Computed values

Mo₂V₂C₃ [R3m, rhombohedral], under 4 GPa pressure; r2SCAN; DOS near E_F (about ±0.2 eV): 0.567 states/eV per atom
Co3AgCu3 [I4mm]; PET-OMat-S (machine-learned potential) (remark: without LO-TO splitting); highest optical phonon frequency at Γ: 246 cm^-1
MoPd4Ag [Pmmm], +2.4% biaxial strain in the (010) plane, other dimensions held; PBEsol; DOS near E_F (about ±0.2 eV): 0.604 states/eV per atom; E_strain: 20.97 meV per atom; mean in-plane stress (negative in compression): 8.867 GPa
C₁₈H₁₂ [C2/c, monoclinic], under 2 GPa pressure; SCC-DFTB+LJ (tight binding) (remark: doubtful); hole effective mass m_h* harmonically averaged over directions: 6.349 mₑ
VPd2Au [Cmcm]; MS-B86bl (remark: not the ground state; doubtful: it includes the strain energy of another functional's geometry); energy relative to the P4/mmm phase: -26.03 meV per atom
In₂PdAu₃Sn₃ [P3m1, trigonal]; PBEsol; mean atomic volume: 22.8 A^3/atom
Fe₃Co₂Sn₃ [R3m, rhombohedral], under 3 GPa pressure; PBEsol; net magnetic moment μ: 0.80 μB per atom
Pd₂AgGe [P4/mmm, tetragonal]; PBEsol; lowest optical phonon frequency at Γ (imaginary shown as negative): 72.07 cm^-1